* triclinic Ba<sub>2</sub>Ru<sub>7</sub>O<sub>18</sub> (P-1), Mg interstitial: r2SCAN+U binding energy of one added Mg atom 3.77 eV, voltage for one added Mg atom 1.88 V, volume that one added Mg atom takes up 9.4 Å³, change of the cell's net moment with one Mg atom added 2 μB
* trigonal YbZn<sub>2</sub>As<sub>2</sub> (P-3m1): DFT-HSE06 computed band gap 0.63 eV
* orthorhombic HfMnSi (Pnma): DFT-r2SCAN shear modulus 105 GPa, Young's modulus 251 GPa
* tetragonal Zr<sub>8</sub>TaSi<sub>7</sub>O<sub>32</sub> (I-4): PBE0 volume 10.0 Å³ per atom
* orthorhombic Y<sub>2</sub>HfO<sub>5</sub> (Cmcm): DFT-HSE06 computed band gap 5.79 eV
* orthorhombic BeHfTe (Cmcm): r2SCAN+rVV10 elongation of the equilibrium shape 1.08, flatness of the equilibrium shape 5.62, share of the equilibrium shape on its main form of face 74 %, mean surface energy of the equilibrium shape 0.51 J/m², formation energy of a 5 nm particle -0.532 eV per atom, sphericity of the equilibrium shape 0.58
* cubic Nb<sub>3</sub>Pt (Fm-3m): DFT-r2SCAN formation energy -0.28 eV per atom
* rhombohedral CaZrN<sub>2</sub> (R-3m): DFT-HSE06 (remark: or more) least vertical distance from the electrons' band to the next, near its edge, in HSE06 3 eV